Simulation summary

[DFT (r2SCAN)] Gadox (Gd2O2S), (10-11) slab, 5.9 Å film: electron affinity = 1.60 eV
[HISS] monoclinic Ga3Al2N2P3(010) (Cm), 3.6 Å film: electron affinity = 3.05 eV
[mBEEF] orthorhombic AgSbS(100) (Pnma), 12.3 Å film: electron affinity = 4.39 eV
[MVS] monoclinic RhNbSe2Te2 (Pm), free-standing 2D crystal, 1 layer (remark: doubtful): electron affinity = 5.33 eV
[DFT (r2SCAN)] orthorhombic LaAuS2(001) (Pmma), 17.3 Å film: electron affinity = 3.86 eV
[DFT-PBEsol] tetragonal PbSnSe2(100) (P4/nmm), 6.5 Å film: electron affinity = 4.09 eV
[r2SCAN+rVV10] monoclinic TiGeTe6 (C2/m), free-standing 2D crystal, 2 layers: electron affinity = 4.42 eV
[DFT (r2SCAN)] ScAlN2, (001) thin film, about 8 Å thick ({100} on the underlying cubic axes), with In for the outermost Sc: electron affinity = 2.13 eV